First-principles data

Sr₅SeS₄ [C2/m, #12] was studied in r2SCAN+rVV10 shifted to the HSE06 gap, where its onset of direct absorption at 1 per μm equals 3.82 eV, its calculated onset above band gap equals 0.53 eV, its onset of direct absorption at 10 per μm equals 3.99 eV, its direct absorption at 589 nm equals 0.00 per μm and its efficiency of an ideal solar cell 0.5 μm thick by direct absorption equals 0.3 %. Within r2SCAN+rVV10 shifted to the HSE06 gap, Cs(NH3)OH [C2/m] is found to have an onset of direct absorption at 1 per μm of 5.78 eV, a calculated onset above band gap of 0.29 eV, an onset of direct absorption at 10 per μm of 6.60 eV, a direct absorption at 589 nm of 0.00 per μm and an efficiency of an ideal solar cell 0.5 μm thick by direct absorption of 0.0 %. the nickel scandium tantalum oxide Ni₂ScTaO₆ [R3, #146] was studied in r2SCAN+U shifted to the HSE06 gap, where its onset of direct absorption at 1 per μm equals 4.93 eV, its calculated onset above band gap equals 0.24 eV, its onset of direct absorption at 10 per μm equals 5.18 eV, its direct absorption at 589 nm equals 0.00 per μm and its efficiency of an ideal solar cell 0.5 μm thick by direct absorption equals 0.0 %. C₄H₁₂O₁₄P₂Zn [P1̄, #2] was studied in r2SCAN+rVV10 shifted to the HSE06 gap, where its onset of direct absorption at 1 per μm equals 6.92 eV, its calculated onset above band gap equals 0.68 eV, its onset of direct absorption at 10 per μm equals 8.36 eV, its direct absorption at 589 nm equals 0.00 per μm and its efficiency of an ideal solar cell 0.5 μm thick by direct absorption equals 0.0 %. Within r2SCAN+rVV10 shifted to the HSE06 gap, Li₂Cs₂SiSe₄ [P1̄, #2] is found to have an onset of direct absorption at 1 per μm of 3.65 eV, a calculated onset above band gap of 0.34 eV, an onset of direct absorption at 10 per μm of 4.10 eV, a direct absorption at 589 nm of 0.00 per μm and an efficiency of an ideal solar cell 0.5 μm thick by direct absorption of 0.8 %. Within r2SCAN shifted to the HSE06 gap, the rubidium silver lead fluoride RbAg₂Pb₂F₇ [Immm, #71] is found to have an onset of direct absorption at 1 per μm of 4.29 eV, a calculated onset above band gap of 1.52 eV, an onset of direct absorption at 10 per μm of 4.86 eV, a direct absorption at 589 nm of 0.00 per μm and an efficiency of an ideal solar cell 0.5 μm thick by direct absorption of 0.0 %. the strontium calcium titanium oxide SrCaTi₂O₆ [Cmcm, #63] was studied in r2SCAN shifted to the HSE06 gap, where its onset of direct absorption at 1 per μm equals 3.84 eV, its calculated onset above band gap equals 0.26 eV, its onset of direct absorption at 10 per μm equals 4.10 eV, its direct absorption at 589 nm equals 0.00 per μm and its efficiency of an ideal solar cell 0.5 μm thick by direct absorption equals 0.3 %. PbCo(SeO4)2 [C2/m] was studied in r2SCAN+U shifted to the HSE06 gap, where its onset of direct absorption at 1 per μm equals 4.61 eV, its calculated onset above band gap equals 0.29 eV, its onset of direct absorption at 10 per μm equals 5.27 eV, its direct absorption at 589 nm equals 0.00 per μm and its efficiency of an ideal solar cell 0.5 μm thick by direct absorption equals 0.0 %. C₁₆H₁₆CoN₂O₄ [P1̄, #2] was studied in r2SCAN+rVV10 shifted to the HSE06 gap, where its onset of direct absorption at 1 per μm equals 2.93 eV, its calculated onset above band gap equals 0.02 eV, its onset of direct absorption at 10 per μm equals 3.09 eV, its direct absorption at 589 nm equals 0.00 per μm and its efficiency of an ideal solar cell 0.5 μm thick by direct absorption equals 4.7 %. Within r2SCAN+rVV10 shifted to the HSE06 gap, NiCs₂P₂S₆ [P2₁/c, #14] is found to have an onset of direct absorption at 1 per μm of 3.15 eV, a calculated onset above band gap of 0.11 eV, an onset of direct absorption at 10 per μm of 3.53 eV, a direct absorption at 589 nm of 0.00 per μm and an efficiency of an ideal solar cell 0.5 μm thick by direct absorption of 2.3 %. Within r2SCAN shifted to the HSE06 gap, Ga₃AmB₄O₁₂ [C2, #5] is found to have an onset of direct absorption at 1 per μm of 3.60 eV, a calculated onset above band gap of 0.06 eV, an onset of direct absorption at 10 per μm of 7.66 eV, a direct absorption at 589 nm of 0.00 per μm and an efficiency of an ideal solar cell 0.5 μm thick by direct absorption of 0.6 %. Within r2SCAN+rVV10 shifted to the HSE06 gap, CsKGeSeS2 [C2/m] is found to have an onset of direct absorption at 1 per μm of 3.37 eV, a calculated onset above band gap of 0.43 eV, an onset of direct absorption at 10 per μm of 4.07 eV, a direct absorption at 589 nm of 0.00 per μm and an efficiency of an ideal solar cell 0.5 μm thick by direct absorption of 1.6 %. Within r2SCAN shifted to the HSE06 gap, Cd₃O₂Cl₂ [P2₁/c, #14] is found to have an onset of direct absorption at 1 per μm of 3.12 eV, a calculated onset above band gap of 0.45 eV, an onset of direct absorption at 10 per μm of 4.10 eV, a direct absorption at 589 nm of 0.00 per μm and an efficiency of an ideal solar cell 0.5 μm thick by direct absorption of 3.7 %. LaUTiO6 [P-31c] was studied in r2SCAN+U shifted to the HSE06 gap, where its onset of direct absorption at 1 per μm equals 4.83 eV, its calculated onset above band gap equals 1.49 eV, its onset of direct absorption at 10 per μm equals 4.98 eV, its direct absorption at 589 nm equals 0.00 per μm and its efficiency of an ideal solar cell 0.5 μm thick by direct absorption equals 0.8 %. BaAs₂S₄ [Cc, #9] was studied in r2SCAN+rVV10 shifted to the HSE06 gap, where its onset of direct absorption at 1 per μm equals 2.91 eV, its calculated onset above band gap equals 0.10 eV, its onset of direct absorption at 10 per μm equals 3.24 eV, its direct absorption at 589 nm equals 0.00 per μm and its efficiency of an ideal solar cell 0.5 μm thick by direct absorption equals 5.5 %. Within r2SCAN shifted to the HSE06 gap with spin–orbit coupling, BiMgO₅P [P2₁/c, #14] is found to have an onset of direct absorption at 1 per μm of 4.89 eV, a calculated onset above band gap of 0.11 eV, an onset of direct absorption at 10 per μm of 5.07 eV, a direct absorption at 589 nm of 0.00 per μm and an efficiency of an ideal solar cell 0.5 μm thick by direct absorption of 0.0 %.